Simulation summary

| crystal | system | method | remark | result |
|---|---|---|---|---|
| gas-phase dissociative electron attachment e⁻ + CH2=CMeCOOMe → CH3C(CH2)CO2⁻ + CH3 | parent molecule: methyl methacrylate | r2SCAN-D4//ωB97X-D3(BJ) | not checked against measurements | thermochemical onset at 0 K 0.15 eV |
| thermally activated atomic layer deposition of Ni2Si via a NiCl2–SiH4 pulse sequence on (100)-oriented, nickel-terminated δ-Ni2Si (unit cell with b < a < c) | doses: 10 Pa for 2 s then 100 Pa for 10 s, with 5 s purges | a mean-field microkinetic model on r2SCAN+rVV10//rev-vdW-DF2 (worse than guessing on published processes) | this model missed its lab check; growth from the precursor alone may be false; some by-products' volatility is assumed; saturation is unsure, as dense layers rebuild the surface; unlimited, CVD-like growth from an endless supply of gas, off the film's composition, with solid NiCl2 favoured; the amount may depend on the film's assumed reach | net areal density of Ni atoms added per cycle at 200 °C 31 atoms/nm²; net areal density of Si atoms added per cycle at 200 °C 61 atoms/nm²; net areal density of Ni atoms added per cycle at 300 °C 51 atoms/nm²; net areal density of Si atoms added per cycle at 300 °C 100 atoms/nm² |